Calculated properties

HSE06 hybrid DFT predicts that Zr2HfNbSe8 [C2/m] (remark: doubtful: it includes the strain energy of another functional's geometry) has an enthalpy of mixing ΔH_mix from the P2/m end members ZrNbSe4 and ZrHfSe4 of 18.26 meV/atom.